titanium disilicide [Fddd], substrate-free layer, 1.24 nm thick, parallel to the (111) plane, a < b < c setting, 20 atomic layers, Si-terminated on both faces with the cut 0.28 Å above the next Si layer, ordered H adlayer of 4.4 atoms/nm² on the top face, 300 K, current along [1-10] | r2SCAN (remark: not checked against measurements; for the clean film: partly reconstructed from the ideal cut) | ballistic conductance relative to the clean film along the same crystal direction 0.689